Calculated properties

According to r2SCAN+rVV10, the reaction OH(surface) + 1/2 Cl2(g) → Cl(surface) + 1/2 O2(g) + 1/2 H2(g) on m-ZrO$_2$($\bar{1}$11) with 4.5 bridging OH nm⁻², after Cl substitution of 3.0 OH nm⁻² (lateral cell area of 1.33 nm²) (remark: not checked against measurements) has a mean energy of reaction for building up this coverage from zero of 1.04 eV.